Rh thermal ALD process RhH(CO)4/CH3CH2I/H2 on Rh(111), doses: 10 Pa for 2 s then 100 Pa for 10 s then 100 Pa for 10 s, with 5 s purges by a mean-field microkinetic model on r2SCAN+rVV10//rev-vdW-DF2 (worse than guessing on published processes) (remark: this model missed its lab check; the model has no sink for the precursor's carbon, so any that stays limits growth; the slab's lower magnetic state isn't used; self-limited growth) → net Rh loading per cycle at T = 100 °C 3.1 atoms/nm²